First-principles data

We ran LDA on TiSn<sub>2</sub>Se<sub>6</sub> in R-3, rhombohedral (remark: doubtful: it includes the strain energy of another functional's geometry) and found that its E<sub>f</sub> is -0.5 eV atom⁻¹.

When Ga2Al3As5 in Cm is calculated with PET-OMat-S (machine-learned potential), the E<sub>f</sub> is -0.4 eV atom⁻¹.

We ran optB88-vdW on YNbSe<sub>4</sub> in P2/m, monoclinic (remark: doubtful: it includes the strain energy of another functional's geometry) and found that its E<sub>f</sub> is -1.2 eV atom⁻¹.

We ran PET-OMat-S (machine-learned potential) on Cd<sub>5</sub>Hg<sub>2</sub>ZnSe<sub>8</sub> in Cm, monoclinic and found that its E<sub>f</sub> is -0.5 eV atom⁻¹.

When SnGe2SiO8 in Pm is calculated with BLYP (remark: doubtful: it includes the strain energy of another functional's geometry), the E<sub>f</sub> is -1.7 eV atom⁻¹.

When Ta<sub>2</sub>TiVC<sub>4</sub> in C2/m, monoclinic is calculated with PBEsol, the E<sub>f</sub> is -0.7 eV atom⁻¹.

We ran PBE+D2 on Ge<sub>2</sub>CSi<sub>3</sub>N<sub>8</sub> in Pm, monoclinic (remark: doubtful: it includes the strain energy of another functional's geometry) and found that its E<sub>f</sub> is -0.5 eV atom⁻¹.

When Mn3Pd3SiGe2 in P-62m is calculated with PBE (remark: doubtful: it includes the strain energy of another functional's geometry), the E<sub>f</sub> is -0.3 eV atom⁻¹.

We ran PBE on MgCdZn<sub>2</sub>O<sub>4</sub> in P3m1, trigonal and found that its E<sub>f</sub> is -1.6 eV atom⁻¹.

When TiSiO<sub>4</sub> in F-43m, cubic is calculated with PBEsol, the E<sub>f</sub> is -2.9 eV atom⁻¹.

We ran AM05 on CdHfRe2Fe2 in Pm (remark: doubtful: it includes the strain energy of another functional's geometry) and found that its E<sub>f</sub> is 0.0 eV atom⁻¹.

We ran PBEsol on CaMg<sub>2</sub>CdN<sub>2</sub>I<sub>2</sub> in Cmm2, orthorhombic and found that its E<sub>f</sub> is -0.7 eV atom⁻¹.

Experimentally, ZrTiO4 (Pbcn) has a formation enthalpy of -2024.1 kJ/mol (298 K). We ran SevenNet-0 (machine-learned potential) on ZrTiO<sub>4</sub> in Pmn2<sub>1</sub>, orthorhombic and found that its E<sub>f</sub> is -3.1 eV atom⁻¹.

When Zr<sub>3</sub>SiGe<sub>2</sub>N<sub>8</sub> in C2, monoclinic is calculated with PBE, the E<sub>f</sub> is -0.8 eV atom⁻¹.

When Hf<sub>2</sub>ZrSnO<sub>8</sub> in I-42m, tetragonal is calculated with r²SCAN (remark: doubtful: it includes the strain energy of another functional's geometry), the E<sub>f</sub> is -3.2 eV atom⁻¹.

When a nanosheet of MoSeTe in Pm, monoclinic (1L) is calculated with PBE+D3(BJ), the E<sub>f</sub> is -0.3 eV atom⁻¹.

We ran MACE-MPA-0 (machine-learned potential) on AuCu3-type LaBi<sub>3</sub> and found that its E<sub>f</sub> is -0.6 eV atom⁻¹.

We ran PBE on Ni<sub>2</sub>AlSb in Pmm2, orthorhombic and found that its E<sub>f</sub> is -0.2 eV atom⁻¹.

When a nanosheet of Ga<sub>4</sub>TeSe<sub>3</sub> is calculated with SevenNet-0 (machine-learned potential), the E<sub>f</sub> is -0.5 eV atom⁻¹.

We ran RPBE on Ag<sub>2</sub>NbAsO<sub>6</sub> in R32, rhombohedral (remark: doubtful: it includes the strain energy of another functional's geometry) and found that its E<sub>f</sub> is -0.9 eV atom⁻¹.

When Fe<sub>2</sub>CoNi in P4/mmm, tetragonal is calculated with r²SCAN (remark: doubtful: it includes the strain energy of another functional's geometry), the E<sub>f</sub> is 0.0 eV atom⁻¹.

In experiments on ScH2 (Fm-3m), the formation enthalpy is -200 kJ/mol. When fluorite-type ScH<sub>2</sub> is calculated with PBEsol, the E<sub>f</sub> is -0.8 eV atom⁻¹.

When beta-LiAg in Pm-3m, cubic is calculated with PET-MAD-S 1.6 (machine-learned potential), the E<sub>f</sub> is -0.2 eV atom⁻¹.

When Mg<sub>3</sub>Zn<sub>2</sub>O<sub>5</sub> in Immm, orthorhombic is calculated with MACE-MPA-0 (machine-learned potential), the E<sub>f</sub> is -2.3 eV atom⁻¹.